Calculated properties

compound & case & functional & remark & estimated residual outward kinetic energy of Cl after escape, for a recoil energy of 4.682 eV [eV] \\
\hline
GaN(0001), with three Cl for every four top Ga atoms & recoil ejection of Cl from the surface, kick along the outward normal to the Cl atom, which has 2 Cl-Ga bonds to the surface and lies 0.24 Å below the highest atom, 1.05 nm² cell at 0 K & r²SCAN molecular dynamics & not checked against measurements; the fragment may still share charge with the slab where its flight was stopped & 0.02 \\